| Compound | Case | Theory | Remark | Harmonic vibrational wavenumber ν̃ [cm^-1] |
|---|---|---|---|---|
| alpha-cristobalite SiO<sub>2</sub> (101) surface carrying 4.9 × 10¹⁴ single silanols/cm² | band of the torsion of OH bonded to Mo (mixed with the bend of OH bonded to Mo; the higher in wavenumber of 2 such; one mode per cell) at the reacting site after the step O-MoCl3(OH)* + H2O → O-MoCl2(OH)2* + HCl (earlier: MoCl5 binds at O-H and loses Cl as HCl, then H2O replaces the grafted group's Cl with OH, releasing HCl), 1.6 nm² supercell | GGA-PBEsol | such values missed their lab check in r2SCAN+rVV10; the product may have lower forms; less sure, as it couples to atoms that were held | 879 |